amorphous Ga-Zn oxide (Ga:Zn = 1:2), Zn atom (bonded to 4 O; 3.22 Å from the defect) at an O vacancy holding one H (charge +1; as H on metal; the missing O was bonded to 1 Ga and 3 Zn; nearest metals Zn at 1.8 Å, Zn at 1.9 Å, Zn at 2.8 Å, Ga at 3.0 Å and Zn at 3.2 Å) | DFT (r2SCAN) (remark: such values missed their lab check; a learned potential made the glass; includes a lasting rearrangement of the glass) | ⁶⁷Zn NQCC (C_Q) -16.1 MHz | electric field gradient asymmetry parameter 0.46
amorphous In-Ga-Zn oxide (In:Ga:Zn = 1:4:1), O atom (neighbours Ga at 1.88 Å (which has 4 O), Ga at 1.95 Å (4 O), In at 2.19 Å (6 O), In at 2.58 Å (6 O)), defect-free, quenched sample 7, 1 eV broadening, energy scale calibrated to ZnO's measured peak | r²SCAN with a full core hole (remark: such values missed their lab check; a learned potential made the glass) | rising-edge energy at 0.25 Mb in the O K-edge absorption spectrum 532.88 eV | O K-edge absorption centroid position in the 528–548 eV window 538.21 eV | location of the 1st of 2 maxima in the O K-edge absorption cross-section 534.7 eV | energy of the 2nd of 2 maxima in the oxygen K-edge X-ray absorption spectrum 537.4 eV
InGaZnO4 (R3m) with Te on 11.1% of the In sites (1.4×10²¹ cm⁻³), crystal with Ga and Zn in separate layers, periodic array of neutral dopants, at the undoped r2SCAN lattice, site symmetry m, no spin-orbit coupling | HSE06 on r²SCAN geometries (remark: this method missed its lab check; another form is close in energy, and other methods may prefer it) | calculated change in the gap between the host-like VBM and CBM on doping 0.135 eV
substitutionally Sb-doped MgZnO2 (Pmc21), Sb_Mg on 3.12% of the Mg sites, 6.6×10²⁰ cm⁻³, ordered alloy, periodic array of neutral dopants, at the undoped r2SCAN lattice, no spin-orbit coupling | DFT (r2SCAN) (remark: not checked against measurements) | energy shift on doping of the lowest component of the split conduction band minimum -2.022 eV | spectral weight carried by the lowest level arising from the conduction-band-edge splitting 9 % | energy of the second-lowest split conduction-band-edge level in the doped crystal relative to the undoped edge 0.147 eV | spectral weight of the second-lowest level of the split conduction band edge 88 %
Mo5Si3 thermal ALD with alternating MoF5 and SiH3N(CH3)2 pulses, MoF5 first, on Si-terminated Mo5Si3(110), doses: 10 Pa for 2 s then 100 Pa for 10 s, with 5 s purges | a mean-field microkinetic model on rev-vdW-DF2 (worse than guessing on published processes) (remark: this model missed its lab check; growth from the precursor alone may be false; some by-products' volatility is assumed; saturation is unsure, as dense layers rebuild the surface; self-limited growth, off the film's composition, with solid C favoured; the amount may depend on the film's assumed reach) | net growth per cycle (GPC) of Mo at 400 °C 3.3 atoms/nm² | net growth per cycle (GPC) of Si at 400 °C 6.6 atoms/nm²
RP-phase Sr4Ti3O10 co-doped with 1 La and 1 Na at the Sr site per 2 f.u., lowest arrangement found, stress-free, space group P1, the ideal Ruddlesden-Popper cell's axes a ≤ b | DFT-PBEsol (remark: the same calculation in PBEsol on the r2SCAN+rVV10 structure missed its lab check; the Ruddlesden-Popper cell can't hold tilts that may lower it) | optical relative permittivity parallel to a 5.64 | ε^∞_bb 5.65 | ε_∞ along c 5.27
the gas-phase protolysis In(CH3)3 + HN(CH3)2 → In(N(CH3)2)(CH3)2 + CH4 | PW6B95-D3(BJ)//ωB97X-D3(BJ) | H(products) − H(reactants) at 298 K -48.3 kJ mol⁻¹
amorphous In-Zn mixed oxide with a molar In-to-Zn ratio of 1:2, O atom (bonded to 2 In and 2 Zn; 3.41 Å from the defect) at an O vacancy with one H 2.4 Å away (charge -1; as H on metal; the missing O was bonded to 2 In and 2 Zn; the metals nearest to the vacant site are In at 1.8 Å, Zn at 2.2 Å, In at 2.4 Å, Zn at 2.4 Å and Zn at 3.5 Å) | DFT (r2SCAN) (remark: such values missed their lab check; a learned potential made the glass; it may ionize in a larger cell; metals trap two of the electrons, and in HSE06 such forms are almost never as stable as charge +1) | ¹⁷O quadrupole coupling constant (C_Q) 2.37 MHz | electric field gradient asymmetry parameter 0.86
interphase-boundary diffusion of Ta along coincidence-matched Rh(111)/O-terminated α-quartz SiO2(0001), matched at 13:4 surface cells, rotated by 13.9°, SiO2 strained by -1.5% and -1.5% | DFT-PBEsol (remark: the same calculation in r2SCAN missed its lab check; an idealized interface) | energy of substitutional Ta relative to the lowest-energy Ta configuration there 0.00 eV | energy difference between the substitutional Ta–vacancy pair on Rh sites and the most stable state of Ta there 0.99 eV
Ga7AlAs8 (F-43m), Ag on Al's site, an ordered alloy | DFT (r2SCAN) | Bader charge of the Ag atom in charge state -2 0.04 e
Sb-doped wurtzite AlN with Sb on 8.33% of cation sites, stress-free, one quasi-random Al44Sb4N48 cell, lowest unconstrained path found for polarization reversal in 48 formula units | r²SCAN+rVV10 (remark: not checked against measurements; may not be the barrier out of the starting state; the saddle is unconfirmed) | energy barrier for polarization reversal 82.5 meV per formula unit
Si(100)-(2×1) with the dangling bond of every dimer atom saturated by one H, C atom (in C5H3F6O2; bonded to 3 F and C; one of 2 alike) of reacted hexafluoroacetylacetone (enol) (turned into C5H3F6O2 (with H from the slab, on Si)), coverage 0.85 per nm² | PBEsol ΔSCF on r²SCAN+rVV10 geometries (remark: not checked against measurements; other products may be lower) | ΔBE(C 1s) relative to the C bonded to 3 F and C in gaseous hfacH, average of 2 such atoms -1.94 eV
cubic Sc2O3 (Ia-3), Al on Sc's site, on the Sc site with 6 O neighbours at a mean 2.12 Å, net spin 1 μB at charge +1 and 0 μB at charge 0, in a metastable form at charge +1 | HISS | mass-weighted lattice relaxation ΔQ between the +1 and 0 charge states 2.22 amu^½ Å | largest atomic displacement between the +1 and 0 charge states 0.22 Å
GaP, P self-interstitial, net spin 0 μB at charge +1 and 1 μB at charge 0, in a metastable form at charge +1 | hybrid DFT (HSE06) (remark: other motions may carry the capture; such barriers missed their lab check, and real ones can be far lower) | non-radiative electron-capture barrier by Marcus theory, starting from charge state +1 2.38 eV
decomposition of WO2Cl2* to WO2Cl* + Cl* over silicon-terminated tetragonal WSi2(112) with preadsorbed iodine (5.6 atoms/nm²), 1.24 nm² cell | harmonic transition-state theory on rev-vdW-DF2 (remark: this method missed its lab check on clean surfaces' barriers; the surface itself rearranges; the layer rearranges into a lower form than its reference; an adsorbed state may be short-lived; the saddle has no imaginary mode on a rigid slab; counts from the reactant's rearranged layer; the top may be too high, as its layer is in a higher form than the reactant's; may include a further rebuilding of the surface; may be too fast, as any rise to the separated fragments isn't counted) | 200 °C forward rate constant, log10(k/s⁻¹) 6.8 | 300 °C forward rate constant, log10(k/s⁻¹) 7.8 | 400 °C forward rate constant, log10(k/s⁻¹) 8.5
OH-terminated α-cristobalite SiO2(101) bearing 4.9 single Si–OH groups per square nanometer, C atom (in C12H21O5Ti; bonded to 3 H and C; C-C 1.51 Å; one of 4 alike) of the adsorbed product of the step O-Ti(C5Me5)(OMe)2* + O3 → O-Ti(OMe)2(C5Me5O3)* (earlier: Ti(C5Me5)(OMe)3 binds at O-H and loses OMe as MeOH), coverage 0.61 per nm² | r²SCAN ΔSCF on r²SCAN+rVV10 geometries (remark: not checked against measurements; the product may have lower forms) | core-level C 1s binding-energy shift (relative to C bonded to 3 H and C in gaseous Ti(C5Me5)(OMe)3) -0.09 eV | initial-state part of the C 1s shift (relative to C bonded to 3 H and C in gaseous Ti(C5Me5)(OMe)3) 0.60 eV | final-state (screening) part of the C 1s shift (relative to C bonded to 3 H and C in gaseous Ti(C5Me5)(OMe)3) -0.69 eV